Computed values

Compound  Space group  System  Functional  Remark  Formation energy [eV per atom]
tetragonal Y₂MnNi₄P₃  No. 115  -  r2SCAN meta-GGA  -  -0.98
tetragonal Ti₅Li₃  No. 123  -  GGA-PBEsol  -  0.21
CoReO4  Cmmm  -  GGA-PBEsol  -  -1.41
tetragonal MnPd₅Si  No. 123  -  DFT-LDA  -  -0.39
tetragonal PtPd₂Al  No. 123  -  DFT-LDA  -  -0.66
rhombohedral Y₂CoCuO₆  No. 148  -  r2SCAN meta-GGA  -  -2.45
orthorhombic MgHg₄S₄Se  No. 44  -  AM05  -  -0.48
Ba4Ru2SO7  C2/m  -  r2SCAN+rVV10  -  -2.11
orthorhombic Fe₃In₂Si₄  No. 63  -  HSE06 hybrid DFT  -  0.32
trigonal Ru₃Rh₂Co₇  No. 156  -  PET-OMat-S (machine-learned potential)  -  0.09
tetragonal WOs₂Ni  No. 123  -  RPA@PBEsol  doubtful: it includes the strain energy of another functional's geometry  0.06
monoclinic Cd₃Zn₂Se₃TeS  No. 8  -  r2SCAN meta-GGA  -  -0.73
tetragonal CrRh₂Sn  No. 139  -  rSCAN  doubtful: it includes the strain energy of another functional's geometry  -0.40
trigonal W₂CrSe₄Te₂  No. 156  -  r2SCAN+rVV10  -  -0.38
monoclinic La₃Al₁₅Hf₅O₃₇  No. 9  -  GGA-PBEsol  doubtful: the cell isn't fully relaxed  -3.12
rhombohedral BaAl₂HfO₆  No. 155  -  GGA-PBEsol  -  -3.02
Ga8TeSe4S3  P3m1  -  rev-vdW-DF2  -  -0.57
hexagonal LaMgGa₄  No. 191  -  SCAN+rVV10  -  -0.55
orthorhombic NbCo₄B₂  No. 65  FM  HSE06 hybrid DFT  doubtful: it includes the strain energy of another functional's geometry  -0.18
hexagonal VRu₇  No. 187  -  r2SCAN+rVV10  -  -0.08
monoclinic CrNbN₂  No. 8  -  OFR2  doubtful: it includes the strain energy of another functional's geometry  -1.08
Fe2AlB2  Cmmm  -  MACE-MPA-0 (machine-learned potential)  -  -0.43
orthorhombic Ba₂IrCuIn₄  No. 38  -  r2SCAN meta-GGA  -  -0.45
monoclinic La₄IrSeS₂  No. 10  -  GGA-PBEsol  -  -1.73